Calculated properties

Task: estimate the r2SCAN result for C on Ga's site with added H near the interface of SiO2 on the polar faces of GaN (3.7 Å deep in GaN, interface 1, Ga-face (0001) GaN/SiO2) (remark: one site in one model; not checked against measurements).
Answer: E_bind(H) w.r.t. H_i 4.8 Å into GaN, positive if bound, EF at CBM(GaN) 3.37 eV